compound  symmetry  system  method  mean outward shift of the defect site's first shell of neighbours [Å]  largest shift of a host atom [Å]
Mo3 Re1 S8  Pmm2  neutral vacant sulfur site (Vac(S)) (site 2 of 4), supercell of 24 atoms  PBE+D3(BJ)  -0.048  0.149
C2 Hf1 Zr1  R-3m  neutral vacant carbon site (Vac(C)), supercell of 28 atoms  DFT (PBE)  0.087  0.088
Al1 C1 Hf1 Nb1  P-3m1  neutral hafnium-on-niobium antisite (Hf(Nb)), supercell of 32 atoms  r2SCAN meta-GGA  0.015  0.076
Sn3Ge3Si4  Cm  neutral Ge vacancy (next to 1 Ge and 3 Sn), 30-atom cell  DFT (PBE)  -0.422  0.536
Ga2 In2 Se3 Te1  P3m1  neutral vacant tellurium site (Vac(Te)), (0001) biaxial strain ε = -3% (indexed on the ordered crystal's axes), 32 atoms per cell  PBE+D3(BJ)  -0.351  0.365
tetragonal platinous sulfide  -  neutral vacant platinum site (Vac(Pt)), biaxial ε_∥ = -1% on (001), 32 atoms/cell  DFT (PBEsol)  -0.029  0.176
Ge5 Si2 Sn1  P3m1  neutral vacant tin site (Vac(Sn)), supercell of 32 atoms  DFT (PBE)  -0.520  0.594
Mo1 S2 Se2 Ta1  P3m1  neutral selenium-on-molybdenum antisite (Se(Mo)), supercell of 24 atoms  PBE+D3(BJ)  0.109  0.198
N2 Nb1 V1  P-6  neutral vacant vanadium site (Va(V)) (site 3 of 3), supercell of 36 atoms  DFT (PBEsol)  0.114  0.128
LaBiGa2O6  R3  neutral Ga vacancy (site 2 of 2), 30-atom cell  DFT (PBE)  0.199  0.460
Mo3 N4 W1  P-3m1  neutral vacant nitrogen site (Vac(N)) (next to 3 Mo and 3 W), supercell of 32 atoms  DFT (PBEsol)  -0.014  0.063
C5 Hf1 Ta3 W1  Cm  neutral vacant carbon site (Vac(C)) (site 3 of 5), supercell of 30 atoms  DFT (PBE)  0.095  0.110
AgO  P42/mmc  neutral O vacancy, 32-atom cell  r2SCAN meta-GGA  -0.216  0.223
MgZn3Te4  P-43m  neutral Mg vacancy, 32-atom cell  DFT (PBE)  -0.244  0.244
Cd3SeTe2  C2  neutral Se vacancy, 24-atom cell  DFT (PBEsol)  0.049  1.208
TiSSe  P3m1  neutral Ti vacancy, 27-atom cell  PBE+D3(BJ)  0.033  0.146
S1 Se3 W2  P3m1  neutral vacant selenium site (Vac(Se)) (site 3 of 3), supercell of 24 atoms  PBE+D3(BJ)  -0.064  0.078
Pb2SSe  R-3m  neutral S vacancy, under +1.5% of biaxial strain in the (0001) plane ({111} on the underlying cubic axes), 28-atom cell  DFT (PBEsol)  -0.012  0.072
Mg3ZnO4  Pm-3m  neutral O vacancy (next to 4 Mg and 2 Zn), 32-atom cell  DFT (PBEsol)  -0.032  0.223
SnSi2  I4/mmm  neutral Sn-on-Si antisite, 27-atom cell  DFT (PBEsol)  0.266  0.266
Mo2 Si6 W1  C222  neutral vacant molybdenum site (Vac(Mo)), supercell of 36 atoms  r2SCAN meta-GGA  -0.069  0.110
Al3 In1 O6  R3  neutral vacant indium site (Vac(In)), supercell of 40 atoms  DFT (PBEsol)  0.082  0.243
Al1 N4 Sc3  C2/m  neutral vacant scandium site (Vac(Sc)) (site 1 of 2), supercell of 32 atoms  r2SCAN meta-GGA  0.138  0.199
rock salt strontium monoxide  -  neutral vacant oxygen site (Vac(O)), supercell of 32 atoms  DFT (PBE)  0.065  0.065